Calculated properties

We ran the study of adsorption in HSE06 (starting from r²SCAN's structures) on monoclinic Sn5Te6 (1 0 -1) [C2/m, monoclinic] (slab: large) and found that its energy of hydrogen adsorption with the Heyd–Scuseria–Ernzerhof (HSE06) functional is 0.22 eV.